Task: estimate the r2SCAN result for Li4GaRhO6 (space group C2).
Answer: Js 0.22 T and spin polarization ratio at the Fermi level -100 %

Task: estimate the r2SCAN+rVV10 shifted to the HSE06 gap result for LiGaHfCl6 (space group P-31c).
Answer: RI at 589 nm (polarization ⊥ c) 1.98 and nc(589 nm) 2.01

Task: estimate the HSE06 result for SrGaSbO (space group P63mc).
Answer: computed energy band gap 1.68 eV

Task: estimate the r2SCAN+U result for ordered PuBr0.5Cl1.5 (space group C2/m, #12).
Answer: heat of formation -2.17 eV/atom

Q: What does r2SCAN+rVV10 give for Ba2CuAgN (space group P21/m, #11)?
A: The per-atom electron population of the occupied N(2p) states is 4.6 and the centroid of the occupied N 2p PDOS (EF = 0) is -2.42 eV.

Task: estimate the r2SCAN+rVV10 result for BaLaCuTe2Se (space group Cmcm, #63).
Answer: barycentre of the filled part of the Se 4p band referenced to the valence band edge Ev -2.81 eV

Task: estimate the r2SCAN result for the 155Gd Mössbauer parameters of Gd2V2O7 (space group P-1, #2).
Answer: mean isomer shift δ with respect to a source in SmPd3 0.57 mm/s

Task: estimate the r2SCAN+rVV10 result for CdBi2 (space group I4/mmm).
Answer: ρ × λ (worst axis) 14.8 ×10⁻¹⁶ Ω m²

Task: estimate the r2SCAN result for MnCoGe (space group P3m1, #156).
Answer: heat of formation -0.18 eV/atom

Task: estimate the HSE06 result for AgBiOF2 (space group Cmcm, #63).
Answer: computed smallest direct band-gap energy Eg,dir 2.77 eV, computed E_gap with SO coupling 2.30 eV and computed minimum direct band gap with spin-orbit coupling 2.49 eV

Task: estimate the r2SCAN+U result for YPu4O10 (space group I4/m, #87).
Answer: local magnetic moment on Pu 3.53 μB

Q: What does r2SCAN give for LaAg2Al (space group Pnma)?
A: The Re(ε) at 633 nm is -5.2 and the imaginary permittivity ε″ at 633 nm is 20.

Task: estimate the r2SCAN result for Sc3MgC (space group Pmmm, #47).
Answer: electric field gradient Vzz at Mg 0.97 ×10²¹ V/m², asymmetry parameter of the electric field gradient at Mg 0.23, modulus of the magnesium nuclear quadrupole coupling e²Qq/h 4.66 MHz, frequency of the uppermost Mg NQR line 1.38 MHz, electric field gradient Vzz at C 0.44 ×10²¹ V/m² and asymmetry parameter of the electric field gradient at C 0.64

Q: What does r2SCAN+U+rVV10 give for Tl2PbVCl6 (space group P-1)?
A: The nearest-neighbour V–Cl distance is 2.48 Å, the nearest-neighbour Pb–Cl distance is 2.84 Å and the nearest-neighbour Tl–Cl distance is 3.20 Å.

Task: estimate the r2SCAN result for Y2RuPt3Al4 (space group P-4m2, #115).
Answer: electronic DOS at the Fermi energy 0.49 per eV per atom

Task: estimate the r2SCAN result for VRh2Pt (space group P4/mmm, #123) (remark: metallic, and in good metals electrons carry most of the heat).
Answer: electronic heat conductivity λe at room temperature by the Wiedemann–Franz–Lorenz law 38 W/(m K), Pugh's ratio B/G 1.74, longitudinal speed of sound 5.89 km s⁻¹, shear wave velocity 3.36 km s⁻¹, Debye sound velocity vD 3.73 km s⁻¹, Debye temperature θD 463 K and minimum lattice contribution to the thermal conductivity 1.2 W/(m K)